Computed values

Calculations on orthorhombic TaMoIr2 (Cmmm) with optB88-vdW (remark: doubtful: it includes the strain energy of another functional's geometry) yield a formation energy of -0.46 eV/atom.